Computed values

SrGa$_{3}$Si [I4mm, No. 107]; HSE06 (remark: doubtful); DOS near E$_{F}$ (about ±0.2 eV): 0.200 states/eV per atom
TaPdGe [P-6m2, No. 187]; PET-OMat-S (machine-learned potential); elastic stiffness coefficient c$_{44}$: 69.24 GPa; polycrystalline Poisson's ratio ν (Hill average): 0.346; speed of sound (longitudinal, polycrystalline): 4.613 km s⁻¹; v$_{t}$ (polycrystal): 2.237 km s⁻¹; elastic Debye temperature θ$_{D}$: 296.7 K
LiSrP [P63/mmc]; PBEsol; mean atomic volume: 21.6 Å³ per atom
AgAuZnSiSe4 [I-4]; HSE06; mean atomic volume: 24.2 Å³ per atom
MoAl$_{5}$ [P6$_{3}$22, No. 182]; PET-OMAD-S (machine-learned potential); bulk modulus: 127 GPa
Ca3AlGa2Si2TaO14 [C2]; BEEF-vdW; alloy formation enthalpy from the P321 parent compounds Ca$_{3}$Ga$_{3}$Si$_{2}$TaO$_{14}$ and Ca$_{3}$Al$_{3}$Si$_{2}$TaO$_{14}$: 0.444 meV per atom
SrAuGe3 [I4mm]; RPA@r2SCAN; heat of formation: -0.33 eV/atom
Zn4Si [I4/m]; MACE-MPA-0 (machine-learned potential); lowest ω$_{opt}$(Γ) (< 0 if imaginary): 78.89 cm⁻¹
SrBi$_{2}$S$_{4}$ [Cmcm, No. 63]; PBEsol (remark: doubtful); reciprocal of the direction-averaged inverse hole effective mass: 0.326 m0
Nb$_{4}$Rh$_{4}$Bi$_{3}$Sb [P-43m, No. 215]; PBEsol (remark: without LO-TO splitting); top zone-centre optical mode: 217 cm⁻¹
Mg2CdSnS4 [R3m], on the lattice of Mg2CdZnS4; PBEsol; lowest ω$_{opt}$(Γ) (< 0 if imaginary): 81.52 cm⁻¹
HfSn$_{2}$SiO$_{8}$ [I-4m2, No. 119]; PET-OMat-S (machine-learned potential); modulus of rigidity (Hill average): 55.01 GPa; VRH Young's modulus: 149.0 GPa; elastic stiffness coefficient c$_{11}$: 277.6 GPa; elastic stiffness coefficient c$_{12}$: 72.42 GPa; elastic stiffness coefficient c$_{13}$: 120.9 GPa; elastic stiffness coefficient c$_{33}$: 396.9 GPa
zinc-blende MgSe [F-43m, No. 216], +2.4% biaxial strain in the (001) plane, other dimensions held; HSE06+BSE; BSE refractive index at 589 nm: 2.466 [measured: unstrained MgSe (phase not stated): refractive index = 2.44 (at 589 nm)]
Sr$_{2}$AgGa$_{3}$ [P-6m2, No. 187]; MS-PBEl; DOS near E$_{F}$ (about ±0.2 eV): 0.721 states/eV per atom
chalcopyrite CuGaS$_{2}$ [I-42d, No. 122], -3% uniaxial strain along [110]; HISS+SOC; lowest ω$_{opt}$(Γ) (< 0 if imaginary): 84.83 cm⁻¹
Ba3MgAg2 [P4/mmm]; SG4; mean atomic volume: 34.4 Å³ per atom